Computed values

compound	system	theory	remark	oxygen-17 quadrupolar coupling C_Q [MHz]
InGaZnO4 with an amorphous structure	O atom (bonded to 1 In, 1 Ga and 2 Zn; 3.72 Å from the defect) at an O vacancy holding one H (charge -1; as H on metal; the missing O was bonded to 1 In, 1 Ga and 2 Zn; nearest metals Zn at 1.9 Å, Zn at 2.1 Å, In at 2.7 Å, Ga at 2.7 Å and Zn at 3.1 Å)	HSE06 on r²SCAN geometries	such values missed their lab check; a learned potential made the glass; metals trap two of the electrons, and in HSE06 such forms are almost never as stable as charge +1	2.88